Relaxed structures from a DFT study of Mn substituting for Ru at the Σ7 (321)[-111] symmetric tilt grain boundary in CsCl-type RuAl

They can include metastable forms and reference structures, such as a clean host or a free molecule. Learned potentials proposed many of the starting structures, and made any amorphous part.

A periodic cell (Al90MnRu89, net moment 3.5 μB), relaxed in r2SCAN with the first 24 atoms held:
180
Lattice="8.6113 -6.4441 0 6.889 6.4441 0 0 0 24.3946" pbc="T T T"
Ru 3.424 -1.049 1.202
Ru 8.591 -1.049 1.202
Ru 13.757 -1.049 1.202
Al 6.037 -1.088 1.291
Al 11.203 -1.088 1.291
Al 7.759 5.356 1.291
Al 5.936 -0.895 22.916
Al 11.103 -0.895 22.916
Al 7.659 5.549 22.916
Ru 3.324 -0.909 22.984
Ru 8.491 -0.909 22.984
Ru 13.658 -0.909 22.984
Al 4.276 -3.051 24.081
Al 9.443 -3.051 24.081
Al 5.999 3.393 24.081
Ru 6.864 -3.088 24.207
Ru 12.03 -3.088 24.207
Ru 8.586 3.356 24.207
Al 7.646 -5.486 24.324
Al 4.201 0.958 24.324
Al 9.368 0.958 24.324
Ru 1.652 1.001 24.379
Ru 6.818 1.001 24.379
Ru 11.985 1.001 24.379
Ru 8.75 -5.124 2.075
Ru 5.306 1.322 2.075
Ru 10.471 1.321 2.075
Al 2.755 1.315 2.183
Al 7.922 1.317 2.183
Al 13.088 1.316 2.181
Ru 5.084 -2.871 2.709
Ru 10.25 -2.872 2.709
Ru 6.806 3.573 2.712
Al 7.672 -2.841 2.763
Al 4.228 3.603 2.763
Al 9.395 3.604 2.766
Ru 1.724 -0.534 3.623
Al 4.319 -0.534 3.634
Ru 6.889 -0.532 3.622
Al 9.486 -0.532 3.634
Ru 12.057 -0.533 3.621
Al 14.653 -0.533 3.635
Al 9.529 -4.66 4.487
Ru 6.938 -4.649 4.46
Ru 3.496 1.796 4.463
Al 6.086 1.784 4.488
Ru 8.661 1.797 4.465
Al 11.251 1.785 4.486
Ru 3.431 -2.366 5.183
Al 5.998 -2.374 5.162
Ru 8.598 -2.365 5.178
Al 11.165 -2.372 5.162
Ru 5.153 4.076 5.179
Al 7.722 4.071 5.17
Al 2.592 -0.061 6.015
Ru 5.176 -0.06 6.014
Al 7.76 -0.059 6.013
Ru 10.344 -0.059 6.012
Al 12.926 -0.062 6.011
Ru 6.9 6.385 6.015
Al 7.796 -4.188 6.854
Ru 10.37 -4.193 6.85
Ru 6.923 2.248 6.856
Al 4.354 2.251 6.867
Al 9.52 2.256 6.866
Ru 12.09 2.25 6.851
Al 4.286 -1.897 7.569
Ru 6.874 -1.905 7.57
Al 9.452 -1.895 7.558
Ru 12.044 -1.914 7.575
Al 6.009 4.544 7.555
Ru 8.604 4.539 7.584
Al 0.859 0.402 8.404
Ru 3.449 0.408 8.406
Al 6.023 0.391 8.399
Ru 8.622 0.41 8.404
Al 11.198 0.394 8.391
Ru 13.787 0.41 8.397
Al 6.124 -3.698 9.248
Ru 8.677 -3.696 9.264
Al 11.28 -3.709 9.258
Ru 5.252 2.734 9.296
Al 7.856 2.739 9.252
Ru 10.424 2.731 9.295
Al 2.502 -1.456 9.927
Al 7.654 -1.446 9.9
Al 12.821 -1.445 9.895
Ru 5.1 -1.468 9.98
Ru 10.271 -1.458 9.966
Ru 6.814 4.969 9.959
Al 7.785 -5.491 10.708
Al 4.325 0.946 10.716
Al 9.51 0.945 10.725
Ru 1.744 0.951 10.798
Ru 6.946 0.972 10.788
Ru 12.114 0.979 10.793
Al 9.456 -3.33 11.852
Ru 6.883 -3.323 12.041
Al 6.03 3.094 12.021
Al 11.198 3.156 12.003
Al 6.079 -0.918 12.123
Ru 8.639 -0.947 12.148
Al 11.259 -0.927 12.117
Ru 13.804 -0.945 12.138
Ru 3.417 3.091 12.114
Ru 8.617 3.089 12.065
Al 7.787 5.471 12.106
Ru 3.432 -0.87 12.195
Ru 6.996 1.034 13.407
Mn 1.881 1.073 13.371
Ru 12.091 1.054 13.399
Al 7.726 -5.403 13.475
Al 9.525 1.032 13.51
Al 4.489 1.053 13.48
Ru 5.085 -1.391 14.275
Ru 10.234 -1.378 14.268
Ru 6.8 5.09 14.281
Al 2.454 -1.434 14.357
Al 7.623 -1.356 14.364
Al 12.782 -1.321 14.358
Ru 8.742 -3.631 14.843
Ru 10.436 2.825 14.937
Ru 5.259 2.874 14.913
Al 6.139 -3.623 14.968
Al 11.321 -3.559 15.044
Al 7.841 2.812 14.99
Ru 3.412 0.53 15.727
Al 6.018 0.516 15.816
Ru 8.618 0.51 15.832
Al 11.191 0.502 15.831
Ru 13.788 0.522 15.816
Al 0.84 0.51 15.854
Al 4.261 -1.776 16.674
Ru 6.859 -1.798 16.658
Al 9.44 -1.795 16.678
Ru 12.037 -1.775 16.674
Al 5.993 4.661 16.694
Ru 8.575 4.651 16.653
Al 7.782 -4.073 17.35
Al 4.327 2.363 17.349
Ru 10.341 -4.082 17.377
Ru 6.892 2.359 17.381
Al 9.493 2.374 17.372
Ru 12.064 2.371 17.375
Ru 8.597 -6.374 18.225
Al 2.575 0.071 18.188
Ru 5.149 0.069 18.203
Al 7.734 0.066 18.215
Ru 10.319 0.068 18.216
Al 12.91 0.081 18.215
Ru 3.4 -2.233 19.047
Al 5.969 -2.238 19.048
Ru 8.566 -2.239 19.043
Al 7.692 4.199 19.046
Al 11.135 -2.243 19.051
Ru 5.12 4.206 19.051
Ru 6.888 -4.512 19.771
Al 9.478 -4.525 19.766
Ru 3.444 1.925 19.766
Al 6.029 1.914 19.765
Ru 8.609 1.927 19.776
Al 11.198 1.92 19.763
Ru 1.687 -0.388 20.588
Al 4.279 -0.369 20.593
Ru 6.852 -0.387 20.594
Al 9.442 -0.373 20.597
Ru 12.019 -0.386 20.594
Al 14.61 -0.37 20.601
Al 7.635 -2.707 21.45
Al 9.356 3.736 21.45
Ru 5.064 -2.698 21.472
Ru 10.232 -2.699 21.473
Al 4.188 3.733 21.451
Ru 6.787 3.746 21.471
Al 2.632 1.483 22.091
Al 7.797 1.485 22.096
Al 12.966 1.486 22.095
Ru 8.641 -4.947 22.177
Ru 5.196 1.498 22.178
Ru 10.363 1.497 22.176

A periodic cell (Al90MnRu89, net moment 3 μB), relaxed in r2SCAN with the first 24 atoms held:
180
Lattice="8.6113 -6.4441 0 6.889 6.4441 0 0 0 24.3946" pbc="T T T"
Ru 3.424 -1.049 1.202
Ru 8.591 -1.049 1.202
Ru 13.757 -1.049 1.202
Al 6.037 -1.088 1.291
Al 11.203 -1.088 1.291
Al 7.759 5.356 1.291
Al 5.936 -0.895 22.916
Al 11.103 -0.895 22.916
Al 7.659 5.549 22.916
Ru 3.324 -0.909 22.984
Ru 8.491 -0.909 22.984
Ru 13.658 -0.909 22.984
Al 4.276 -3.051 24.081
Al 9.443 -3.051 24.081
Al 5.999 3.393 24.081
Ru 6.864 -3.088 24.207
Ru 12.03 -3.088 24.207
Ru 8.586 3.356 24.207
Al 7.646 -5.486 24.324
Al 4.201 0.958 24.324
Al 9.368 0.958 24.324
Ru 1.652 1.001 24.379
Ru 6.818 1.001 24.379
Ru 11.985 1.001 24.379
Ru 8.753 -5.129 2.075
Ru 5.315 1.316 2.077
Ru 10.476 1.316 2.077
Al 2.758 1.311 2.171
Al 7.931 1.311 2.185
Al 13.093 1.309 2.184
Ru 5.094 -2.88 2.704
Ru 10.261 -2.875 2.705
Ru 6.818 3.562 2.707
Al 7.683 -2.844 2.765
Al 4.238 3.601 2.76
Al 9.404 3.598 2.768
Ru 1.736 -0.54 3.621
Al 4.332 -0.545 3.633
Ru 6.903 -0.538 3.62
Al 9.498 -0.541 3.637
Ru 12.067 -0.541 3.623
Al 14.663 -0.543 3.627
Ru 3.506 1.783 4.435
Ru 6.953 -4.656 4.461
Al 9.549 -4.654 4.478
Al 6.106 1.778 4.502
Ru 8.674 1.784 4.463
Al 11.264 1.774 4.489
Ru 3.45 -2.375 5.177
Al 6.013 -2.382 5.16
Ru 8.615 -2.372 5.183
Al 11.189 -2.387 5.173
Ru 5.176 4.07 5.172
Al 7.741 4.057 5.169
Al 2.625 -0.065 6.015
Ru 5.202 -0.071 6.009
Al 7.78 -0.064 6.017
Ru 10.368 -0.078 6.015
Al 12.948 -0.077 6.013
Ru 6.934 6.391 5.992
Al 4.35 2.226 6.779
Al 7.825 -4.212 6.858
Ru 10.387 -4.211 6.852
Al 9.545 2.24 6.858
Ru 12.114 2.237 6.852
Ru 6.916 2.253 6.917
Al 6.07 4.601 7.506
Ru 12.12 -1.963 7.61
Al 4.323 -1.898 7.557
Ru 6.92 -1.941 7.568
Al 9.5 -1.916 7.569
Ru 8.642 4.529 7.576
Al 6.074 0.304 8.373
Al 0.885 0.362 8.403
Ru 8.652 0.392 8.405
Al 11.224 0.364 8.39
Ru 13.814 0.396 8.398
Ru 3.514 0.45 8.424
Al 7.995 2.726 9.246
Al 6.169 -3.717 9.256
Ru 8.71 -3.734 9.292
Al 11.257 -3.711 9.26
Mn 5.352 2.729 9.278
Ru 10.488 2.718 9.284
Al 7.686 -1.456 9.904
Al 2.527 -1.449 9.899
Al 12.824 -1.397 9.919
Ru 5.125 -1.483 9.974
Ru 10.294 -1.481 9.981
Ru 6.806 4.851 9.961
Al 7.812 -5.541 10.713
Al 9.527 0.933 10.717
Ru 6.902 1.038 10.737
Al 4.337 0.9 10.763
Ru 1.797 0.951 10.797
Ru 12.137 0.967 10.797
Ru 6.894 -3.327 12.047
Al 9.481 -3.341 11.991
Ru 3.45 3.097 12.024
Ru 8.619 3.097 12.023
Al 11.214 3.092 11.997
Al 6.098 -0.907 12.107
Al 11.255 -0.927 12.13
Al 7.799 5.5 12.11
Ru 3.464 -0.977 12.179
Ru 13.801 -0.962 12.161
Ru 8.637 -0.933 12.152
Al 6.049 3.094 12.203
Ru 1.75 1.038 13.408
Ru 6.931 1.023 13.422
Ru 12.091 1.049 13.41
Al 7.758 -5.379 13.488
Al 4.316 1.062 13.505
Al 9.485 1.066 13.496
Ru 5.031 -1.342 14.259
Ru 10.192 -1.35 14.272
Ru 6.759 5.107 14.277
Al 2.409 -1.322 14.384
Al 7.584 -1.336 14.362
Al 12.75 -1.322 14.374
Ru 8.678 -3.583 14.915
Ru 5.215 2.868 14.921
Ru 10.396 2.866 14.912
Al 6.095 -3.604 14.964
Al 11.256 -3.61 14.966
Al 7.808 2.835 14.966
Al 0.833 0.532 15.833
Ru 3.427 0.535 15.827
Al 6 0.533 15.822
Ru 8.593 0.532 15.824
Al 11.163 0.529 15.828
Ru 13.76 0.535 15.822
Al 4.234 -1.774 16.677
Ru 6.823 -1.786 16.656
Al 9.398 -1.775 16.684
Ru 11.987 -1.786 16.66
Al 5.953 4.669 16.682
Ru 8.543 4.655 16.664
Al 7.754 -4.059 17.364
Ru 10.321 -4.067 17.38
Al 4.309 2.385 17.37
Ru 6.877 2.376 17.379
Al 9.478 2.382 17.362
Ru 12.043 2.377 17.376
Ru 8.576 -6.368 18.213
Al 2.55 0.077 18.213
Ru 5.133 0.076 18.209
Al 7.716 0.076 18.21
Ru 10.299 0.077 18.214
Al 12.883 0.077 18.209
Ru 3.383 -2.229 19.049
Al 5.954 -2.233 19.05
Ru 8.55 -2.229 19.05
Al 11.12 -2.233 19.053
Ru 5.105 4.216 19.051
Al 7.675 4.211 19.055
Ru 6.871 -4.509 19.772
Al 9.46 -4.522 19.765
Ru 3.426 1.934 19.774
Al 6.015 1.922 19.764
Ru 8.594 1.934 19.772
Al 11.183 1.924 19.764
Ru 1.676 -0.381 20.596
Al 4.268 -0.364 20.595
Ru 6.842 -0.381 20.594
Al 9.434 -0.364 20.597
Ru 12.01 -0.381 20.594
Al 14.601 -0.363 20.597
Ru 5.054 -2.693 21.471
Al 7.623 -2.705 21.452
Ru 10.221 -2.693 21.471
Al 4.179 3.738 21.453
Al 9.346 3.738 21.451
Ru 6.777 3.75 21.472
Al 2.625 1.489 22.097
Al 7.792 1.489 22.096
Al 12.959 1.489 22.096
Ru 8.634 -4.944 22.177
Ru 5.19 1.5 22.177
Ru 10.357 1.5 22.177

A periodic cell (Al90MnRu89, net moment 4.2 μB), relaxed in r2SCAN with the first 24 atoms held:
180
Lattice="8.6113 -6.4441 0 6.889 6.4441 0 0 0 24.3946" pbc="T T T"
Ru 3.424 -1.049 1.202
Ru 8.591 -1.049 1.202
Ru 13.757 -1.049 1.202
Al 6.037 -1.088 1.291
Al 11.203 -1.088 1.291
Al 7.759 5.356 1.291
Al 5.936 -0.895 22.916
Al 11.103 -0.895 22.916
Al 7.659 5.549 22.916
Ru 3.324 -0.909 22.984
Ru 8.491 -0.909 22.984
Ru 13.658 -0.909 22.984
Al 4.276 -3.051 24.081
Al 9.443 -3.051 24.081
Al 5.999 3.393 24.081
Ru 6.864 -3.088 24.207
Ru 12.03 -3.088 24.207
Ru 8.586 3.356 24.207
Al 7.646 -5.486 24.324
Al 4.201 0.958 24.324
Al 9.368 0.958 24.324
Ru 1.652 1.001 24.379
Ru 6.818 1.001 24.379
Ru 11.985 1.001 24.379
Ru 8.753 -5.133 2.07
Ru 5.311 1.312 2.073
Ru 10.475 1.313 2.074
Al 2.76 1.309 2.181
Al 7.926 1.307 2.182
Al 13.093 1.309 2.179
Ru 5.094 -2.881 2.704
Ru 10.261 -2.88 2.7
Ru 6.816 3.561 2.702
Al 7.683 -2.85 2.756
Al 4.238 3.594 2.755
Al 9.404 3.593 2.755
Ru 1.736 -0.548 3.615
Al 4.33 -0.547 3.629
Ru 6.902 -0.547 3.618
Al 9.497 -0.544 3.631
Ru 12.068 -0.544 3.614
Al 14.663 -0.547 3.629
Ru 6.952 -4.661 4.453
Al 9.54 -4.676 4.467
Ru 3.511 1.781 4.456
Al 6.102 1.768 4.482
Ru 8.674 1.783 4.457
Al 11.264 1.767 4.481
Al 11.181 -2.387 5.148
Ru 3.449 -2.386 5.171
Al 6.016 -2.39 5.16
Ru 8.616 -2.381 5.171
Ru 5.173 4.057 5.169
Al 7.737 4.055 5.16
Al 2.61 -0.088 5.996
Ru 5.198 -0.079 6.005
Al 7.781 -0.079 6.007
Ru 10.361 -0.079 6.01
Al 12.945 -0.079 5.993
Ru 6.919 6.367 6.003
Al 7.821 -4.2 6.843
Ru 10.385 -4.219 6.816
Ru 6.945 2.227 6.846
Ru 12.109 2.226 6.841
Al 4.381 2.237 6.856
Al 9.538 2.231 6.855
Ru 12.07 -1.925 7.549
Al 4.314 -1.925 7.552
Ru 6.907 -1.928 7.569
Al 9.482 -1.926 7.565
Al 6.036 4.526 7.552
Ru 8.622 4.511 7.569
Al 0.898 0.378 8.389
Ru 3.481 0.379 8.367
Al 6.057 0.373 8.391
Ru 8.643 0.382 8.396
Al 11.216 0.365 8.394
Ru 13.823 0.399 8.368
Al 11.302 -3.747 9.149
Al 6.157 -3.74 9.228
Al 7.875 2.707 9.25
Ru 8.711 -3.748 9.278
Ru 5.261 2.73 9.322
Ru 10.441 2.701 9.272
Al 12.871 -1.411 9.834
Al 2.544 -1.474 9.888
Al 7.707 -1.481 9.902
Ru 5.156 -1.524 9.958
Ru 10.322 -1.528 9.994
Ru 6.881 4.952 9.957
Al 4.41 0.816 10.64
Al 7.806 -5.571 10.708
Al 9.533 0.911 10.71
Ru 6.971 0.937 10.797
Ru 1.839 0.982 10.801
Ru 12.151 0.955 10.782
Al 9.365 -3.381 11.948
Al 11.216 3.113 11.94
Ru 6.861 -3.373 12.045
Mn 3.466 3.129 11.957
Al 6.186 3.122 11.994
Ru 8.671 3.118 12.035
Ru 13.689 -1.054 12.144
Al 6.07 -0.957 12.129
Ru 3.435 -0.933 12.148
Al 7.773 5.526 12.13
Ru 8.63 -0.963 12.172
Al 11.177 -0.83 12.15
Ru 6.915 1.038 13.408
Ru 1.776 1.085 13.397
Ru 12.095 1.077 13.42
Al 7.754 -5.443 13.492
Al 9.477 1.074 13.491
Al 4.341 0.974 13.553
Ru 5.055 -1.375 14.297
Ru 10.193 -1.326 14.316
Ru 6.803 5.101 14.304
Al 2.446 -1.314 14.372
Al 7.586 -1.324 14.375
Al 12.762 -1.262 14.403
Ru 8.685 -3.578 14.892
Ru 5.224 2.898 14.857
Ru 10.411 2.868 14.92
Al 6.118 -3.609 14.99
Al 11.258 -3.602 15.034
Al 7.827 2.835 14.97
Al 0.847 0.545 15.835
Ru 3.431 0.538 15.844
Al 6.001 0.539 15.832
Ru 8.596 0.539 15.827
Al 11.175 0.546 15.844
Ru 13.776 0.549 15.841
Al 4.242 -1.769 16.697
Ru 6.833 -1.777 16.668
Al 9.405 -1.78 16.703
Ru 12.001 -1.772 16.671
Al 5.965 4.676 16.689
Ru 8.554 4.663 16.66
Ru 10.326 -4.066 17.401
Al 7.765 -4.047 17.372
Al 4.32 2.396 17.361
Ru 6.881 2.381 17.376
Al 9.481 2.391 17.367
Ru 12.05 2.384 17.39
Ru 8.581 -6.359 18.219
Al 2.553 0.075 18.221
Ru 5.138 0.085 18.218
Al 7.721 0.084 18.216
Ru 10.301 0.084 18.219
Al 12.888 0.083 18.223
Al 7.68 4.217 19.05
Ru 3.386 -2.226 19.059
Al 5.957 -2.226 19.057
Ru 8.553 -2.224 19.062
Al 11.124 -2.224 19.058
Ru 5.11 4.217 19.055
Ru 6.873 -4.504 19.778
Al 9.461 -4.519 19.777
Ru 3.43 1.94 19.774
Al 6.019 1.927 19.767
Ru 8.593 1.94 19.774
Al 11.183 1.926 19.77
Ru 1.678 -0.38 20.599
Al 4.27 -0.359 20.6
Ru 6.845 -0.377 20.6
Al 9.436 -0.357 20.6
Ru 12.011 -0.377 20.601
Al 14.603 -0.36 20.599
Ru 5.056 -2.691 21.475
Al 7.624 -2.705 21.459
Ru 10.222 -2.69 21.475
Al 4.18 3.74 21.454
Al 9.346 3.739 21.456
Ru 6.778 3.753 21.472
Al 2.628 1.493 22.098
Al 7.793 1.492 22.099
Al 12.96 1.492 22.1
Ru 8.636 -4.943 22.182
Ru 5.192 1.503 22.18
Ru 10.357 1.502 22.179

A slab (Al90MnRu89, net moment 10.9 μB), relaxed in r2SCAN with the first 24 atoms held:
180
Lattice="8.6113 -6.4441 0 6.889 6.4441 0 0 0 36.19" pbc="T T F"
Al 6.046 -1.102 15.931
Al 11.212 -1.102 15.931
Al 7.768 5.342 15.931
Ru 3.434 -1.059 16.024
Ru 8.601 -1.059 16.024
Ru 13.768 -1.059 16.024
Ru 1.659 0.991 17.229
Ru 6.826 0.991 17.229
Ru 11.992 0.991 17.229
Al 7.652 -5.491 17.29
Al 4.207 0.953 17.29
Al 9.374 0.953 17.29
Ru 6.867 -3.093 17.421
Ru 12.033 -3.093 17.421
Ru 8.589 3.351 17.421
Al 4.282 -3.061 17.555
Al 9.449 -3.061 17.555
Al 6.005 3.383 17.555
Ru 3.332 -0.911 18.633
Ru 8.499 -0.911 18.633
Ru 13.665 -0.911 18.633
Al 5.945 -0.894 18.704
Al 11.111 -0.894 18.704
Al 7.667 5.55 18.704
Al 7.632 -5.664 6.506
Al 4.187 0.78 6.506
Al 9.354 0.78 6.506
Ru 1.625 0.767 6.577
Ru 6.792 0.767 6.577
Ru 11.959 0.767 6.577
Ru 5.245 -1.436 7.224
Ru 10.412 -1.436 7.224
Ru 6.968 5.008 7.224
Al 2.676 -1.514 7.281
Al 7.843 -1.514 7.281
Al 13.01 -1.514 7.281
Ru 8.779 -3.811 7.875
Ru 5.334 2.633 7.875
Ru 10.501 2.633 7.876
Al 6.173 -3.742 7.993
Al 11.34 -3.742 7.993
Al 7.896 2.702 7.993
Ru 3.469 0.365 8.843
Ru 8.635 0.365 8.843
Ru 13.802 0.365 8.843
Al 0.883 0.329 8.905
Al 6.05 0.329 8.905
Al 11.217 0.329 8.905
Ru 6.952 -1.952 9.628
Ru 12.119 -1.952 9.628
Al 4.36 -1.943 9.614
Al 9.527 -1.943 9.614
Al 6.082 4.5 9.614
Ru 8.674 4.492 9.628
Al 7.852 -4.229 10.344
Al 4.407 2.215 10.344
Al 9.574 2.215 10.344
Ru 10.421 -4.228 10.375
Ru 6.976 2.216 10.375
Ru 12.143 2.216 10.375
Al 2.619 -0.106 11.22
Ru 5.199 -0.102 11.215
Al 7.785 -0.106 11.22
Ru 10.366 -0.101 11.215
Al 12.952 -0.106 11.22
Ru 6.921 6.342 11.215
Ru 3.467 -2.402 12.016
Al 6.038 -2.399 12.049
Ru 8.634 -2.402 12.016
Al 11.204 -2.399 12.049
Ru 5.189 4.042 12.016
Al 7.76 4.045 12.049
Al 9.552 -4.683 12.733
Al 6.108 1.761 12.733
Al 11.275 1.761 12.733
Ru 6.961 -4.68 12.75
Ru 3.517 1.765 12.75
Ru 8.684 1.765 12.75
Ru 1.738 -0.559 13.601
Al 4.332 -0.572 13.588
Ru 6.904 -0.559 13.601
Al 9.499 -0.572 13.589
Ru 12.071 -0.558 13.602
Al 14.666 -0.572 13.588
Al 7.702 -2.863 14.444
Al 4.257 3.582 14.444
Al 9.424 3.581 14.444
Ru 5.109 -2.897 14.514
Ru 10.276 -2.897 14.514
Ru 6.831 3.547 14.514
Al 2.777 1.297 15.032
Al 7.944 1.297 15.032
Al 13.111 1.297 15.032
Ru 8.77 -5.151 15.141
Ru 5.325 1.294 15.141
Ru 10.492 1.294 15.141
Ru 8.639 -4.949 19.434
Ru 5.195 1.496 19.434
Ru 10.36 1.496 19.434
Al 2.628 1.492 19.511
Al 7.793 1.494 19.508
Al 12.959 1.492 19.508
Ru 10.235 -2.691 20.146
Ru 6.79 3.756 20.15
Ru 5.064 -2.687 20.151
Al 7.636 -2.707 20.166
Al 4.194 3.738 20.173
Al 9.36 3.739 20.174
Ru 1.687 -0.378 21.028
Al 4.28 -0.359 21.029
Ru 6.854 -0.378 21.027
Al 9.449 -0.359 21.028
Ru 12.022 -0.378 21.029
Al 14.617 -0.36 21.033
Ru 6.865 -4.51 21.829
Al 9.451 -4.523 21.844
Ru 3.422 1.933 21.837
Al 6.009 1.927 21.843
Ru 8.586 1.934 21.83
Al 11.172 1.927 21.842
Ru 3.394 -2.214 22.579
Al 5.963 -2.223 22.571
Ru 8.557 -2.218 22.569
Al 11.127 -2.227 22.564
Ru 5.116 4.228 22.58
Al 7.691 4.223 22.582
Ru 8.586 -6.364 23.437
Al 2.555 0.078 23.423
Ru 5.137 0.086 23.429
Al 7.723 0.086 23.413
Ru 10.305 0.086 23.429
Al 12.896 0.088 23.42
Al 7.726 -4.058 24.208
Ru 10.307 -4.069 24.224
Al 4.288 2.387 24.223
Ru 6.865 2.385 24.222
Al 9.449 2.396 24.207
Ru 12.028 2.384 24.218
Ru 11.994 -1.768 24.95
Al 4.248 -1.764 24.975
Ru 6.83 -1.764 24.965
Al 9.412 -1.763 24.961
Al 5.976 4.681 24.994
Ru 8.556 4.68 24.993
Ru 3.427 0.539 25.817
Ru 13.766 0.541 25.822
Al 6.021 0.553 25.837
Ru 8.595 0.552 25.8
Al 11.197 0.551 25.837
Al 0.856 0.535 25.865
Al 6.012 -3.609 26.606
Ru 8.602 -3.604 26.573
Al 11.187 -3.601 26.61
Ru 5.158 2.842 26.611
Al 7.728 2.846 26.621
Ru 10.315 2.839 26.586
Al 12.813 -1.33 27.246
Al 2.528 -1.323 27.345
Ru 5.119 -1.303 27.343
Al 7.691 -1.338 27.285
Ru 10.271 -1.296 27.335
Ru 6.787 5.157 27.459
Al 7.803 -5.366 28.169
Al 4.349 1.03 28.201
Al 9.523 1.018 28.176
Ru 6.965 0.947 28.294
Ru 1.786 1.013 28.308
Ru 12.125 0.951 28.334
Al 4.326 -3.175 28.941
Al 9.482 -3.153 28.927
Ru 6.896 -3.107 28.989
Ru 12.077 -3.048 29.001
Al 6.063 3.19 28.955
Ru 8.627 3.292 28.99
Ru 8.431 -0.893 29.624
Ru 3.389 -0.884 29.664
Al 5.872 -0.889 29.686
Al 10.941 -0.873 29.676
Mn 13.569 -0.877 29.704
Al 7.802 5.54 29.659
